{"compound": "Si", "system": "yttrium at a substitutional site, charge state -1, Y relaxed off-center", "method": "HSE06", "remark": "from a small supercell, whose images affect the defect strongly; rough, as an atom is too loosely held to be harmonic", "Y–Si stretching force constant for the 3 nearest Si atoms among the neighbors of Y and of its initial site [eV/Å²]": 6.0, "radial force constant for the 4th shortest Y–Si contact (counting Si atoms neighbouring Y or its unrelaxed site) [eV/Å²]": 4.7}